Simulation summary

According to PBEsol on HSE06 geometries, a Cl atom occupying an O lattice site next to a Mg atom occupying a Ga lattice site (ClO–MgGa) in β-gallium oxide (charge +1, spin 1/2, on the O site with 3 Ga at a mean 1.91 Å and the Ga site with 6 O at a mean 2.00 Å, about C1 symmetry, nucleus: O with 3 Ga at 1.85 to 1.93 Å, 2.74 Å from the atom with the most spin) has a ¹⁷O hyperfine coupling (A_xx + A_yy + A_zz)/3 of -3.43 MHz, an anisotropic part b of the ¹⁷O hyperfine interaction (A∥ = a_iso + 2b) of -9.99 MHz, a ¹⁷O C_Q of 5.91 MHz and a net unpaired spin inside the atomic Voronoi polyhedron of 0.061 electrons.

At the r2SCAN on HSE06 geometries level, interstitial O next to interstitial O (O_i–O_i) in cubic yttrium oxide in Ia-3, no. 206 (charge +1, spin 1/2, about C1 symmetry, nucleus: O with 4 Y at 2.27 to 2.32 Å, 2.68 Å from the atom with the most spin) (remark: in a test radical the isotropic part was over 25% off the all-electron value) shows a ¹⁷O hyperfine coupling (A_xx + A_yy + A_zz)/3 of -6.12 MHz and an anisotropic part b of the ¹⁷O hyperfine interaction (A∥ = a_iso + 2b) of -7.81 MHz.

According to hybrid DFT (HSE06), a vacant Al site next to a H interstitial (Va_Al–H_i) in θ-alumina in C2/m, no. 12 (charge +1, spin 3/2, on the Al site with 4 O at a mean 1.77 Å, about Cs symmetry, nucleus: O with 3 Al at 1.75 to 1.85 Å, 2.65 Å from the atom with the most spin, mean of 2 alike) has a ¹⁷O hyperfine coupling (A_xx + A_yy + A_zz)/3 of -2.62 MHz, an anisotropic part b of the ¹⁷O hyperfine interaction (A∥ = a_iso + 2b) of -1.70 MHz, a ¹⁷O C_Q of 3.66 MHz, an electric field gradient asymmetry parameter of 0.33, a net unpaired spin inside the atomic Voronoi polyhedron of 0.029 electrons and an atomic s spin population ρ_s (PAW sphere) of 0.001 electrons.

At the r2SCAN on HSE06 geometries level, a Ti atom occupying a Zr lattice site next to a vacant O site (TiZr–VO) in m-zirconia (charge 0, spin 1, on the O site with 3 Zr at a mean 2.09 Å, about C1 symmetry, nucleus: O with 4 Zr at 2.13 to 2.36 Å, 4.38 Å from the atom with the most spin) (remark: in a test radical the isotropic part was over 25% off the all-electron value) shows a ¹⁷O hyperfine coupling (A_xx + A_yy + A_zz)/3 of -3.71 MHz and an anisotropic part b of the ¹⁷O hyperfine interaction (A∥ = a_iso + 2b) of -1.72 MHz.

According to DD-PBE0 on HSE06 geometries, a Ca atom occupying a Hf lattice site next to a S atom occupying an O lattice site (CaHf–SO) in monoclinic hafnium oxide in P21/c, no. 14 (charge +1, spin 1/2, on the O site with 3 Hf at a mean 2.08 Å, about C1 symmetry, nucleus: O with 3 Hf at 2.07 to 2.27 Å and 1 Ca at 2.33 Å, 3.27 Å from the atom with the most spin) (remark: this charge is never the stable one) has a ¹⁷O hyperfine coupling (A_xx + A_yy + A_zz)/3 of -3.28 MHz, an anisotropic part b of the ¹⁷O hyperfine interaction (A∥ = a_iso + 2b) of -2.36 MHz, a ¹⁷O C_Q of 1.73 MHz and a net unpaired spin inside the atomic Voronoi polyhedron of 0.016 electrons.

According to hybrid DFT (HSE06), a F atom occupying an O lattice site next to a Zn atom occupying a Sn lattice site (FO–ZnSn) in rutile tin dioxide (charge 0, spin 1/2, about Cs symmetry, nucleus: O with 2 Sn at 2.14 to 2.16 Å and 1 Zn at 2.30 Å, with the most spin) has a ¹⁷O hyperfine coupling (A_xx + A_yy + A_zz)/3 of -51.2 MHz, an anisotropic part b of the ¹⁷O hyperfine interaction (A∥ = a_iso + 2b) of -134 MHz, a ¹⁷O C_Q of -14.0 MHz, an electric field gradient asymmetry parameter of 0.39, a net unpaired spin inside the atomic Voronoi polyhedron of 0.922 electrons and an atomic s spin population ρ_s (PAW sphere) of 0.013 electrons.

At the r2SCAN on HSE06 geometries level, a vanadium atom occupying a Ti lattice site in anatase titanium dioxide (charge -1, spin 1, about C2v symmetry, nucleus: O with 2 Ti at 1.88 to 1.89 Å and 1 V at 2.07 Å, 2.07 Å from the atom with the most spin) (remark: in a test radical the isotropic part was over 25% off the all-electron value) shows a ¹⁷O hyperfine coupling (A_xx + A_yy + A_zz)/3 of 0.19 MHz and an anisotropic part b of the ¹⁷O hyperfine interaction (A∥ = a_iso + 2b) of -1.24 MHz.

According to DD-PBE0 on HSE06 geometries, a Mn atom occupying a Hf lattice site (MnHf) in ordered Hf0.5Zr0.5O2 in Pc, no. 7 (polar orthorhombic phase, Hf and Zr in alternate (001) planes, charge -1, spin 2, about C1 symmetry, nucleus: O with 2 Zr at 1.97 to 2.09 Å and 1 Mn at 2.12 Å, 2.12 Å from the atom with the most spin) has a ¹⁷O hyperfine coupling (A_xx + A_yy + A_zz)/3 of -13.3 MHz, an anisotropic part b of the ¹⁷O hyperfine interaction (A∥ = a_iso + 2b) of -2.64 MHz, a ¹⁷O C_Q of 1.32 MHz and a net unpaired spin inside the atomic Voronoi polyhedron of 0.079 electrons.